Computed values

Crystal; Symmetry; Case; Method; Remark; Result
Ti(N(CH3)2)2Cl2 adsorbed on Al-terminated Al3Ti(110) precovered with 2.9 CH3CH(CH2)CH3 per nm²; -; in-plane cell area 1.4 nm²; r²SCAN+rVV10//rev-vdW-DF2; "the search may have missed a lower arrangement of the layer; a rough estimate, and no saddle; the path's top lies elsewhere"; energy cost of forcing the molecule through the layer, with respect to the gas 0.14 eV
O_i point defect near the interface of a-HfO2 on a-In2O3; -; layer: amorphous HfO2, distance from interface 2: 3.4 Å, bonded atoms: 3 Hf + 1 O (charge 0), 3 Hf (charge -2); HSE; "one site in one model; its depth differs with its charge"; "net spin moment, q = -2 0.00 μB; nearest-neighbour distance of the O atom (O–Hf), q = -2 2.038 Å; IAO atomic charge of O for the defect in charge state -2 -0.74 e"
interstitial H in amorphous In-Si-O with an In/Si atomic ratio of 5/1; -; -1 charge state, Si–OH–In hydroxyl, d(Si–O) = 1.68 Å, d(In–O) = 2.30 Å, d(H···O) = 2.1 Å to the next O; r²SCAN; "a learned potential made the glass; this method's wavenumbers just missed their lab check"; "O-H stretching vibration wavenumber without anharmonic correction 3499 cm^-1; O-H bond length 0.978 Å; net Bader charge of H 0.64 e"
amorphous Ga-Zn oxide (Ga:Zn = 2:1); -; "O atom (bonded to 2 Ga and 1 Zn; 3.64 Å from the defect) at an O vacancy holding one H (charge +1; as H on metal; the missing O was bonded to 2 Ga and 1 Zn; nearest metals Ga at 1.7 Å, Zn at 1.8 Å, Ga at 3.0 Å, Zn at 3.3 Å and Ga at 3.5 Å)"; LAK on r²SCAN geometries; "such values missed their lab check; a learned potential made the glass"; C_Q (e²qQ/h) of ¹⁷O 5.06 MHz
wurtzite gallium(III) nitride; P63mc; P dopant on a N site paired with a Ca dopant on a Ga site, most stable configuration of each charge state; HSE; "the pair may not be bound; not checked against measurements"; "change in defect formation energy at -1.5% volumetric strain under hydrostatic deformation, charge state -1, Fermi level at the VBM 460 meV; change in defect formation energy at +1.5% volumetric strain under hydrostatic deformation, charge state -1, Fermi level at the VBM -451 meV; E_form(ε_biax = -2%) − E_form(ε_biax = 0), (001) plane, q = -1, EF = EV 1075 meV; E_form(ε_biax = +2%) − E_form(ε_biax = 0), (001) plane, q = -1, EF = EV -1202 meV; formation energy at -1% strain under [100] uniaxial stress relative to the unstrained crystal, charge state -1, energetically most favourable orientation, Fermi level at the valence band maximum 141 meV; formation energy at +1% strain under [100] uniaxial stress relative to the unstrained crystal, charge state -1, energetically most favourable orientation, Fermi level at the valence band maximum -222 meV"
amorphous In-Zn mixed oxide with a molar In-to-Zn ratio of 5:1; -; "O atom (bonded to 4 In; 3.35 Å from the defect) at interstitial H (charge -1; as H on metal; nearest metals In at 1.8 Å, In at 1.9 Å, In at 3.0 Å, In at 3.5 Å and Zn at 3.6 Å)"; r²SCAN; "such values missed their lab check; a learned potential made the glass; usually not the lowest form at this charge"; "C_Q (e²qQ/h) of ¹⁷O 1.22 MHz; EFG asymmetry parameter η 0.12"
(10-10) surface of AlN with one OH group bonded to each outermost aluminum and one hydrogen atom to each outermost nitrogen; -; band of the N-H stretch of weakly hydrogen-bonded NH bonded to three Al (2 modes per cell) at the reacting site before the step O-H* + MoO2Cl2 → O-MoO2Cl* + HCl, in-plane cell area of 0.9 nm²; rev-vdW-DF2; -; bond length averaged over the stretching bonds 1.038 Å
one Si atom on free-standing graphene with a six-atom hole (one ring) whose 6 rim atoms are replaced by O; -; at the transition state for passing through; r²SCAN+rVV10; bonds of the sheet break open; "highest harmonic vibrational frequency of the guest (sheet fixed) 415 cm^-1; wavenumber of the guest's 2nd highest vibration in the harmonic approximation (sheet immobilised) 161 cm^-1"
H-terminated Ge(111) (one H per surface Ge atom); -; ordered monolayer of the alkyne C8H6 (Ge-H* + R-C≡CH → Ge-CH=CHR*, R = phenyl), 2-molecule cell, 4.81 molecules/nm²; optB88-vdW on rev-vdW-DF2 geometries; "this kind of calculation missed its lab check; such changes were mostly too negative"; work function change upon coating (vacuum level shift, no band bending) -1.01 eV
densified amorphous SiO2; -; reaction Si-O + HCl → Si-Cl + H-O of one molecule with one Si-O bond, at one 1.64 Å bond picked for a low transition state, with the attacked Si bonded to 4 O, and the leaving O to 2 Si at an angle of 133° to the bond; r²SCAN+rVV10; "the glass is a bond-switching model; rough, as the saddle's unstable mode wasn't resolved; a higher saddle may lie on the way"; ZPE of the transition state minus that of the free gas and the empty glass 0.06 eV
Ag substituting for one Si atom at a depth of 2.1 Å in Sc-terminated ScSi(010); -; axes labelled so that c < a < b; r²SCAN+rVV10 on rescaled rev-vdW-DF2 geometries; the same calculation in rev-vdW-DF2 missed its lab check on pure metals; "E_sub (Ag replacing Si, solid Ag and Si as references) 1.64 eV; seg. energy (ref. like site at depth 5.4 Å, negative favors this site) -0.20 eV"
amorphous In-Zn mixed oxide with a molar In-to-Zn ratio of 2:1; -; "O atom (neighbours Zn at 2.04 Å (which has 4 O), In at 2.15 Å (6 O), In at 2.17 Å (5 O), In at 2.42 Å (6 O); 3.99 Å from the defect) at an O vacancy holding one H (charge +1; as H on metal; the missing O was bonded to 3 In; nearest metals In at 2.1 Å, In at 2.2 Å, In at 2.5 Å, Zn at 3.1 Å and Zn at 3.1 Å)"; LAK ΔSCF on r²SCAN geometries; "not checked against measurements; a learned potential made the glass; without the cell's charged background, about 0.2 eV higher per unit of positive charge"; O 1s core-level binding energy shift relative to the O average in the defect-free film 0.64 eV
ordered Hf0.5Zr0.5O2; Pc; O monovacancy paired with a Ta dopant on a Hf site, polar orthorhombic phase, Hf and Zr in alternate (001) planes, charge 0, spin 1/2, on the O site with 2 Hf and 2 Zr at a mean 2.19 Å, about C1 symmetry, nucleus: Zr with 6 O at 2.07 to 2.21 Å, 3.32 Å from the atom with the most spin; r²SCAN on HSE06 geometries; "hardly checked against measurements for such a metal; the isotropic part is numerically unsure by about 3 MHz; the isotropic part lacks core polarization; in a test radical the isotropic part was over 25% off the all-electron value"; isotropic ⁹¹Zr HFCC 11.0 MHz
4-atom Nb cluster on bare β-Si3N4(0001); -; most stable cluster geometry obtained, surface reaction not included; rev-vdW-DF2; "the same calculation in r2SCAN+rVV10 missed its lab check; an atom lies within the surface; the program warned about an electronic state; a cluster fell apart in this method; the surface is metastable, as it has a lower form"; cohesive energy per atom of the adsorbed cluster, including its bonding to the surface, vs. free atoms (positive = bound) 7.22 eV
F-43m phase of AlP with Be-for-Al substitution at 6.25% of the Al positions (doping level 1.5×10²¹ cm⁻³); -; periodic charge-neutral doping, pristine r2SCAN lattice constants, SOC not included; TASK on r²SCAN geometries; not checked against measurements; free holes per dopant 1
Pr-doped m-HfO2 (P21/c), 12.5 cat% Pr, with 3.12% compensating O vacancies; -; no applied stress, one SQS realization with cell contents Hf28Pr4O62; r²SCAN; "not checked against measurements; the polar phase is strongly distorted"; ΔE vs. Pca2_1 -25.1 meV per formula unit